With r2SCAN+rVV10, we obtain for initially bare β-Si3N4(10-10), after replacing 3.0 N per nm² by 3 Br each (1.32 nm² cell) (remark: a rebuilt layer, which a real surface needn't reach; this coverage is unstable against its neighbours, or a lower structure was missed) a no. of broken back bonds (whole cell) of 17.
Calculations on the initially bare monoclinic WO3 (001) surface at a HCl coverage of 5.5 nm⁻² (1.08 nm² supercell) with r2SCAN+rVV10 yield a no. of broken back bonds (whole cell) of 0.
Calculations on initially bare ZrN(100), after adsorbing 19.1 F per nm² (0.84 nm² cell) with r2SCAN+rVV10 (remark: a rebuilt layer, which a real surface needn't reach; the slab may be too thin) yield a no. of broken back bonds (whole cell) of 17.
With r2SCAN+rVV10, we obtain for initially clean anatase TiO2(001) after adsorption of 10.9 HCl/nm² (1.28 nm² supercell) (remark: a rebuilt layer, which a real surface needn't reach; the starting surface has a lower form) a no. of broken back bonds (whole cell) of 11.